DFT results

At the ωB97M(2)//PBE0-D3(BJ) level, the gas-phase reaction SiH3CH3 → CH3 + SiH3 (remark: not checked against measurements) shows a reaction enthalpy ΔrH at T = 298 K of 376.8 kJ/mol.

According to ωB97M-V//ωB97X-D3(BJ), gaseous iPr-fmd (name: the neutral radical of the N,N'-diisopropylformamidinato ligand) has a proportion of N 2p character in the vertically ionised molecular orbital of 83 %, a proportion of C 2p character in the vertically ionised molecular orbital of 12 % and an rms radius of the orbital vacated by ionization without geometry relaxation of 1.9 Å.

According to r2SCAN+rVV10, one iridium atom on a free-standing, defect-free graphene sheet (remark: this method missed its lab check) has a binding strength at the deepest site, measured from the isolated atom (positive if bound) of 1.19 eV, an energy at the penetration transition state, referenced to the free atom of 5.80 eV, an energy of the Ir atom at its global minimum site, bulk Ir as reference of 6.39 eV and a saddle-point energy for Ir permeation through the sheet, relative to bulk Ir of 13.38 eV.

At the LAK ΔSCF on r2SCAN geometries level, the metal atom (of those within 4 Å) whose 1s level changes most at interstitial H (charge +1) in a-In–Ga–Zn–O with cation ratio In:Ga:Zn = 1:3:2 (remark: not checked against measurements; a learned potential made the glass; without the cell's charged background, about 0.2 eV higher per unit of positive charge) shows a Ga 2p ⟨ΔEb⟩ over 8 Ga sites (zero at the mean Ga binding energy of the film without defects) of 0.37 eV, a lower end of the range of Ga 2p binding-energy shifts ΔEb at 8 Ga sites (zero at the Ga mean of the film without defects) of 0.01 eV, a ΔBE(Ga 2p) relative to the Ga mean in the defect-free film (max of 8 Ga sites) of 0.73 eV, a Zn 2p ⟨ΔEb⟩ over 10 Zn sites (zero at the mean Zn binding energy of the film without defects) of 0.40 eV, a lower end of the range of Zn 2p binding-energy shifts ΔEb at 10 Zn sites (zero at the Zn mean of the film without defects) of -0.13 eV and a ΔBE(Zn 2p) relative to the Zn mean in the defect-free film (max of 10 Zn sites) of 0.84 eV.

According to DFT (r2SCAN), O_i defect in amorphous In-Ga-Zn oxide, cation ratio In:Ga:Zn = 2:1:1 (net charge -1, O-In bond distances: 2.11/2.19/2.24 Å) (remark: a learned potential made the glass; a lower form of another sort isn't counted) has a net Bader charge of that oxygen atom of -0.92 e.

At the HSE06-D3(BJ)//r2SCAN+rVV10 level, the reaction Ga (adatom) + In (top layer) → Ga (top layer) + In (adatom) (an adatom's exchange into the top layer) on clean InN(11-20) surface (1.40 nm² supercell) (remark: not checked against measurements; its electronic state is in doubt) shows an Ea from an intermediate of 1.30 eV, a ΔE‡_rev of 2.28 eV and a maximum uphill energy along the reaction pathway, from any state to any later one of 1.30 eV.

According to hybrid DFT (HSE06), a triply Si-backbonded Si dangling-bond defect with additional F close to where Si2N2O meets the (001) face of silicon (located in Si, interface 2 at a distance of 1.0 Å) (remark: one site in one model; shallow levels aren't counted; a lower structure may be missing) has a thermodynamically stable charge state across the entire band gap of Si of 0.00 e.

At the DFT (LDA) level, Ta-doped anatase TiO2 (4 Ta on Ti sites and 1 Ti vacancy per 16 formula units) (lowest-energy config. found, stress = 0, SG C2, ideal anatase axes, a ≤ b, single domain, const. strain, T = 0 K) (remark: the same calculation in r2SCAN+rVV10 missed its lab check; functionals disagree on whether it's polar; the cell is polar, so this may be a frozen ferroelectric's response) shows a secant permittivity along b between ±1 MV/cm of 66.3, an induced polarisation along the b axis at 1 MV/cm, in the stiffer sense of 5.78 μC/cm², an energy storage density at 1 MV/cm along b, in the stiffer direction of 2.77 J/cm³, a b-axis polarisation at 1 MV/cm relative to zero field (softer sense) of 5.78 μC/cm² and a stored energy density at 1 MV/cm along the b axis for the softer field polarity of 2.78 J/cm³.